At the LDA level, a 2D slab of monoclinic CuSnO2 (space group Cm) (2 monolayers) shows a cleavage energy of 0.41 J/m2.

At the vdW-DF-C09 level, a sheet of ZrSeTe (space group P3m1) (2 layers) shows a cleavage energy of 0.45 J/m2.

According to rev-vdW-DF2, a 2D slab of rhombohedral NbBiSn2O6 (space group R3) (thickness 1 layer) has a cleavage energy of 0.20 J/m2.

At the PBE+D3(BJ) level, a 2D slab of monoclinic ordered WS1.5Se0.5 (space group Cm) (2 monolayers) shows a cleavage energy of 0.58 J/m2.

According to rev-vdW-DF2, a 2D slab of trigonal Sc2Ge2S5 (space group P-3m1) (2 monolayers) has a cleavage energy of 0.29 J/m2.

At the r2SCAN+D3(BJ) level, a 2D slab of trigonal HgPbTe2 (space group P3m1) (thickness 1 layer) shows a cleavage energy of 0.27 J/m2.

At the rev-vdW-DF2 level, a 2D slab of rhombohedral In2ZnS4 (thickness 1 layer) shows a cleavage energy of 0.49 J/m2.

At the MACE-MPA-0+D3(BJ) (machine-learned potential) level, a 2D slab of β-GaSe (space group P63/mmc) (4 monolayers) shows a cleavage energy of 0.34 J/m2.

At the PBE+D3(BJ) level, a 2D slab of monoclinic YCl3 (space group C2/m) (2 monolayers) shows a cleavage energy of 0.16 J/m2.

According to r2SCAN+D3(BJ), a 2D slab of monoclinic Sn3HfS8 (space group C2/m) (2 monolayers) has a cleavage energy of 0.31 J/m2.

At the PBE+D4 level, a sheet of Sb2SeTe2 (space group R3m) (2 layers) shows a cleavage energy of 0.49 J/m2.

According to SevenNet-0+D3(BJ) (machine-learned potential), a 2D slab of CdI2-type SnSe2 (4 monolayers) has a cleavage energy of 0.34 J/m2.

At the r2SCAN+D3(BJ) level, a 2D slab of monoclinic SnVSe4 (space group P2/m) (2 monolayers) shows a cleavage energy of 0.36 J/m2.

At the PBE+D3(BJ) level, a sheet of Bi2OS2 (space group P4/nmm) (2 layers) shows a cleavage energy of 0.71 J/m2.

At the PET-OMat-S+D3(BJ) (machine-learned potential) level, a 2D slab of rhombohedral Bi2MnSe2Te2 (space group R-3m) (2 monolayers) shows a cleavage energy of 0.36 J/m2.

According to vdW-DF-C09, a 2D slab of orthorhombic CrOCl (space group Pmmn) (2 monolayers) has a cleavage energy of 0.32 J/m2.